DFT-r2SCAN gives InP (F-43m) (in shear on (001) along [100], other stresses relaxed) a G (small strain) of 46 GPa.